Calculations on the titanium–yttrium complex (Ti_Zr–Y_Zr) in monoclinic zirconium(IV) oxide (charge 0, spin 1/2, about C1 symmetry, nucleus: O with 3 Zr at 2.06 to 2.15 Å, 2.7 Å from the atom with the most spin) with HSE (remark: a lower, rearranged state exists) yield a ¹⁷O A_iso of -5.08 MHz, an anisotropic part b of the ¹⁷O hyperfine interaction (A∥ = a_iso + 2b) of -5.02 MHz, an electric quadrupole interaction constant eQV_zz/h of O-17 of 0.63 MHz, an electric field gradient asymmetry parameter of 0.79, a Voronoi atomic spin population ρ of 0.027 electrons and a spin-up minus spin-down s occupation in the atom's PAW sphere of 0.001 electrons.
With rev-vdW-DF2 on r2SCAN+rVV10 geometries, we obtain for one N2 molecule on free-standing monolayer h-BN with a triangular 16-atom hole (ten B and six N) whose 12 rim atoms are replaced by O (two-sided asymmetry of the relaxed defect, with one side defined as upper) (remark: r2SCAN+rVV10 missed its lab check on the few such cases measured) an adsorption energy (in its physisorption well on the way in from above, negative if bound) of -0.119 eV.
Calculations on the reaction O(g) → O(surface) on initially unpassivated 4H-SiC(112̄0) with 29.8 nm⁻² adsorbed O (A = 1.07 nm² per surface cell) with HSE06//r2SCAN+rVV10 (remark: r2SCAN+rVV10 missed its lab check on metals; a rebuilt layer, which a real surface needn't reach) yield an integral reaction energy at this coverage, averaged from zero coverage of -6.08 eV.
With r2SCAN on r2SCAN+rVV10 geometries, we obtain for an O atom (bonded to Mo) of intact adsorbed MoOCl4 on fluorinated monoclinic HfO2(-111), with 18.3 F per nm² (coverage 0.76 per nm²) (remark: the surface is metastable, as it has a lower form) a ground-state Bader charge of O of -0.65 e, a final-state Bader charge of O, including the core-hole charge of -0.44 e and a change in adsorbate Bader electron population from the ground state to the core-hole state (overestimates electron transfer) of 0.07.
With HSE, we obtain for H_i in the interfacial region of Al₂O₃ on Ge(001) (interface 1 (upper (001) face of Ge, against Al₂O₃), 3.9 Å deep in Ge, 2 bonded Ge neighbours when charged +1, 1 when charged -1) (remark: one site in one model; shallow levels aren't counted) a charge state of lowest formation energy with EF at the germanium valence band edge of 1 e and a stable charge q with the Fermi energy at the bottom of the Ge conduction band of -1 e.
With HSE06-D3(BJ)//r2SCAN+rVV10 with a CCSD(T) cluster correction, we obtain for the etch step (*Si)3Si(OH) + HF(g) + HF(g) → (*Si)2SiF(OH) + *SiH + HF(g) (HF breaking the Si-Si back bond, with a second HF as the proton's relay) on Si(111) surface with each topmost Si atom capped by a single OH (1.15 nm² slab model) (remark: r2SCAN+rVV10 missed its lab check on barriers) an Ea (from the adsorbed state) of 2.42 eV, a transition state energy ETS referenced to the free reactants of 1.01 eV and a backward barrier from the surface-bound products of 1.93 eV.
With rev-vdW-DF2, we obtain for the surface reaction SiBrI₂(a) → SiBrI(a) + I(a) on the Si termination of HfSi(210) (unit cell axes b < c < a) (remark: this method missed its lab check) an activation energy from the adsorbed reactant of 0.06 eV.
With HSE06-D3(BJ)//r2SCAN+rVV10, we obtain for the etch step (*C)2(*CH)CH + HF(g) + HF(g) → (*C)2(*CH)CF + HF(g) + H2(g) (HF replacing H, with a second HF as the proton's relay) on diamond(100)-(2×1), with one H on each dimer atom (1.01 nm² cell) (remark: not checked against measurements) a pre-reaction coadsorption energy of the two molecules (negative values indicate binding) of -0.47 eV, a reaction energy from separated reactants to separated products of 0.81 eV, a ΔE (separated reactants → adsorbed products) of 0.42 eV and a total desorption energy of the two gaseous products of 0.39 eV.
Calculations on plasma-free ALD of Rh metal on Rh(211) with [RhCl(PF₃)₂]2 and O₃ (doses: 10 Pa for 2 s then 100 Pa for 10 s, with 5 s purges) with a mean-field microkinetic model on rev-vdW-DF2 (worse than guessing on published processes) (remark: this model missed its lab check; every site acts as a step edge in the model; crowding rests on a rough rule; saturation is unsure, as dense layers rebuild the surface; by-products leave only because the model's crowding weakens their binding; unlimited, CVD-like growth from an endless supply of gas, with solid RhO2 favoured) yield a net number of Rh atoms deposited per unit area per cycle at 400 °C of 19 atoms/nm².
With r²SCAN, we obtain for an O atom (bonded to 2 In and 1 Ga; 1.60 Å from the defect) at interstitial H (charge +1; as a hydroxyl; nearest metals Ga at 2.3 Å, Ga at 2.5 Å, In at 2.7 Å, In at 2.8 Å and Ga at 3.3 Å) in In-Ga-O in the amorphous phase (In:Ga at. ratio 1:1) (remark: such values missed their lab check; a learned potential made the glass; includes a lasting rearrangement of the glass) a ¹⁷O quadrupole coupling constant (C_Q) of 2.90 MHz and a quadrupolar asymmetry parameter ηQ of 0.46.
Calculations on a Ga atom (bonded to 5 O; 2.50 Å from the defect) at interstitial H (charge +1; as a hydroxyl; nearest metals In at 2.5 Å, In at 2.5 Å, Ga at 2.5 Å, Ga at 2.5 Å and In at 2.9 Å) in amorphous In-Ga-Zn-O (In:Ga:Zn = 2:1:1) with r²SCAN (remark: such values missed their lab check; a learned potential made the glass) yield a C_Q(⁷¹Ga) of -19.1 MHz and a quadrupolar asymmetry parameter ηQ of 0.60.
With r²SCAN, we obtain for substitutional Ru on the W sublattice at the (211) twin boundary in C11b WSi₂ (W substitutional site, 1.6 Å off the boundary plane, 1 solute/0.85 nm²) (remark: not checked against measurements) an energy of the segregated solute minus that of the solute on a substitutional site in bulk WSi₂ of -0.74 eV.
With PBEsol on r2SCAN geometries, we obtain for osmium-site platinum (Pt_Os) in cubic OsAl [Pm3̄m] (element-rich limits at μi = μi(pure element) or where a vacancy formation energy reaches zero, other compounds neglected) (remark: not checked against measurements) a heat of solution of bulk platinum at the Os-rich limit of -1.66 eV and a heat of solution of bulk platinum at the Al-rich limit of -2.36 eV.
Calculations on a C atom (bonded to H and 2 C, and to Si of the surface; one of 2 alike) of intact adsorbed CpH on bare NiSi(010), in the setting Pnma, whose b is the shortest axis (coverage 0.89 per nm²) with r2SCAN ΔSCF on r2SCAN+rVV10 geometries (remark: not checked against measurements; the thin slab distorts; the surface is metastable, as it has a lower form) yield a core-level C 1s binding-energy shift (relative to C bonded to H and 2 C in gaseous CpH, C-C 1.35 to 1.49 Å, after adding the adsorbate-free surface's work function) of -1.29 eV, an initial-state part of the C 1s shift (relative to C bonded to H and 2 C in gaseous CpH, C-C 1.35 to 1.49 Å, after adding the adsorbate-free surface's work function) of 1.03 eV and a final-state (screening) part of the C 1s shift (relative to C bonded to H and 2 C in gaseous CpH, C-C 1.35 to 1.49 Å, after adding the adsorbate-free surface's work function) of -2.32 eV.
With r²SCAN, we obtain for cubic elemental ruthenium [Fm3̄m] (under isotropic tensile stress) (remark: not checked against measurements; run without spin, though a magnetic state lies lower at the highest stress; approximate; only a few wavevectors were tested) a true stress at the onset of the first instability (soft phonon mode) of 21.2 GPa and an average linear strain ΔL/L0 at the first loss of stability of 2.7 %.
Calculations on gaseous YH(OEt)2 (name: diethoxohydridoyttrium) with binary-encounter-Bethe (BEB) theory on G0W0 levels//ωB97X-D3(BJ) (remark: not checked against measurements) yield a total ionization cross section at an incident electron energy of 10 eV of 0.275 Å², a total ionization cross section at an incident electron energy of 12 eV of 1.41 Å², a total ionization cross section at an incident electron energy of 15 eV of 3.62 Å², a total ionization cross section at an incident electron energy of 20 eV of 8.12 Å², a total ionization cross section at an incident electron energy of 30 eV of 14.4 Å² and a total ionization cross section at an incident electron energy of 50 eV of 19.6 Å².
Calculations on the dissociation of adsorbed Mo(CH₂CHCHCH₂)₃ into adsorbed Mo(CH₂CHCHCH₂)₂(CH₂CHCHCH) and H on CH₂CHCHCH₂-precovered Mo(110) (1.7 CH₂CHCHCH₂ per nm²) (lateral cell area: 1.75 nm²) with RPBE//rev-vdW-DF2 (remark: the clean surface was searched harder than the layer) yield a coverage-induced shift of the transition-state energy from its clean-surface value, both relative to the gas phase of 3.34 eV.
Calculations on the AsH₃/GaN(101̄0) adsorption system with a bare substrate (molecular adsorbate, areal density 1.01 nm⁻²) with r2SCAN+rVV10 yield a net atoms-in-molecules (Bader) charge on the adsorbate of 0.16 e and an adsorption-induced vacuum level shift of -0.76 eV.
With HSE, we obtain for oxygen-site carbon (C_O) in bixbyite diindium trioxide (spin-polarized, total moment 1 μB at charge state +3 and 0 μB at charge state +2) (remark: it has rearranged away from the named sites; a lower state was found; one charge is never the lowest (negative U); the host also self-traps holes; such values missed their lab check) a spectral width of the emission at T = 0 K (h⁺ capture, initial q = +2) of 0.35 eV.
Calculations on dimethylamine on a pristine TaC(100) surface (molecular adsorbate, areal density 0.78 nm⁻²) with r2SCAN+rVV10 (remark: this method missed its lab check) yield an adsorption energy E_ads (negative = exothermic) of -1.42 eV.
With HSE, we obtain for interstitial tantalum (Taᵢ) in β-trisilicon tetranitride (spin-polarized, total moment 3 μB at charge state +2 and 2 μB at charge state +1) (remark: such values missed their lab check) a free-to-bound emission linewidth at 0 K (electron capture in charge state +2) of 0.50 eV and a spectral width of the emission at T = 0 K (h⁺ capture, initial q = +1) of 0.55 eV.
Calculations on V_Ge near the SiO₂/Si₀.₇₅Ge₀.₂₅(001) interface with Si₀.₇₅Ge₀.₂₅ coherently strained to Si (6.1 Å from interface 2 on the Si₀.₇₅Ge₀.₂₅ side, at a site with 1 Ge and 3 Si nearest neighbours) with HSE (remark: one site in one model) yield a net spin moment, q = -2 of 0.00 μB and a d_min(Si–Si) across the vacancy, q = -2 of 2.65 Å.
Calculations on a near-interface V_C at SiO₂/4H-SiC(11̄00) (2.0 Å inside the 4H-SiC as measured from interface 1, site with 4 bonds to Si) with TASK (remark: one site in one model; the defect moves or rebonds away from this site; the same calculation in HSE06 missed its lab check) yield an effective U for charge state 0 of 1.14 eV.
With HSE, we obtain for the hafnium–vacancy complex (Hf_Y–V_Y) in cubic yttrium sesquioxide [Ia3̄] (lowest-energy structure taken separately for each charge) (remark: not checked against measurements) a ΔE^f (q = -2, EF = Ev, hydrostatic, ΔV/V0 = -1.5%) of 33 meV, a ΔE^f (q = -2, EF = Ev, hydrostatic, ΔV/V0 = +1.5%) of -44 meV, an E_f(ε) − E_f(0) for charge state q = -2 with EF at the VBM, biaxial strain ε = -2% in the (001) plane, most favorable orientation of -124 meV, an E_f(ε) − E_f(0) for charge state q = -2 with EF at the VBM, biaxial strain ε = +2% in the (001) plane, most favorable orientation of -276 meV, an E_form(ε = -1%) − E_form(ε = 0), uniaxial σ ∥ [110], q = -2, EF = EV, lowest-energy orientation of -63 meV and an E_form(ε = +1%) − E_form(ε = 0), uniaxial σ ∥ [110], q = -2, EF = EV, lowest-energy orientation of -84 meV.